{"formula": "WRhPt", "sg": "Imm2, orthorhombic", "xc": "PBEsol", "volume [A^3/atom]": 15}
{"formula": "ZrSn2S5Se", "sg": "Cm", "case": "sheet, 1 layer", "xc": "HSE06+D3", "average nearest-neighbor distance ⟨d_NN⟩ [Å]": 2.558, "height difference Δz between the highest and lowest atoms [Å]": 3.082, "a-axis length [Å]": 3.671, "b-axis lattice constant [Å]": 19.18}
{"formula": "rutile HfO2", "sg": "P42/mnm", "case": "(001) surface, 9.6 Å film", "xc": "HSE06@PBE", "ionization energy [eV]": 7.2}
{"formula": "Ti₂Al", "sg": "P6₃/mmc, hexagonal", "case": "(10-10)-oriented surface, slab thickness = 3.9 Å", "xc": "PBEsol", "surface energy γ [J m-2]": 2.4}
{"formula": "naquite (FeSi)", "case": "Al_Si defect, 1 out of 16", "xc": "r2SCAN", "remark": "doubtful: the moment doesn't fit the electron count, so bands are partly filled on this k-mesh", "total spin moment m_s of the cell [μ_B]": 17.96, "largest on-site spin moment [μ_B]": 1.408}
{"formula": "Cs₂AgCuCl₆", "sg": "I4/mmm, tetragonal", "xc": "SevenNet-l3i5 (machine-learned potential)", "heat of formation [eV/atom]": -1.2}
{"formula": "Zr₂Ir₂NiCuAl₂", "sg": "P-4m2, tetragonal", "xc": "HSEsol", "electronic density of states near the Fermi level (within about 0.4 eV) [states/eV per atom]": 0.501}
{"formula": "HfGe₂", "sg": "P3₂12, trigonal", "case": "Sc_Hf defect, 1 out of 9", "xc": "r2SCAN+SOC", "remark": "doubtful: it includes the strain energy of another functional's geometry", "substitution energy E_sub [eV]": 0.1}
{"formula": "TaReSi", "sg": "P-62m, hexagonal", "case": "(10-10)-oriented surface, slab thickness = 17.8 Å", "xc": "r2SCAN", "electronic density of states near the Fermi level (within about 0.2 eV) [states/eV per atom]": 0.419}
{"formula": "Pb3SnO6", "sg": "R-3", "case": "As substituting for Sn, 1 in 4", "xc": "HSE06", "remark": "doubtful: it includes the strain energy of another functional's geometry", "substitution energy E_sub [eV]": 1.7}
{"formula": "In₃Al₃N₂As₄", "sg": "P3m1, trigonal", "case": "V_In⁰ defect (next to 4 As), supercell of 36 atoms", "xc": "PBEsol", "electronic density of states near the Fermi level (within about 0.4 eV) [states/eV per atom]": 0.210}
{"formula": "Pt₈In", "sg": "I4/mmm, tetragonal", "case": "(100)-oriented surface, slab thickness = 4.2 Å", "xc": "PBEsol", "vacuum work function [eV]": 5.3}
{"formula": "SrMg₈Ir₄", "sg": "I4/mmm, tetragonal", "case": "Mg_Ir⁰ defect, 52-atom host supercell, chemical potentials taken from the elemental phases", "xc": "HSE06", "remark": "doubtful: it includes the strain energy of another functional's geometry", "energy of formation [eV]": 0.6}
{"formula": "Ti₃Pd₃Ge₂Si", "sg": "P-62m, hexagonal", "case": "(10-10)-oriented surface, slab thickness = 17.0 Å", "xc": "HSE06", "vacuum work function [eV]": 3.6}
{"formula": "Cd₂ZnSSe₂", "sg": "Cmc2₁, orthorhombic", "case": "(110)-oriented surface, slab thickness = 18.6 Å", "xc": "r2SCAN", "surface energy γ [J m-2]": 0.8}
{"formula": "Ca₂SF₂", "case": "(11-20)-oriented film, approximately 10 Å thick, indexed in the ordered unit cell, with Zn on the outermost Ca sites", "xc": "r2SCAN", "ionization energy [eV]": 6.7}